Calculations on the (100) facet of PtNiGe [Pmmn, #59] (d_slab = 4.2 Å) with DFT (PBEsol) (remark: doubtful) yield a density of states within about 0.2 eV of the Fermi level of 0.612 states/eV per atom.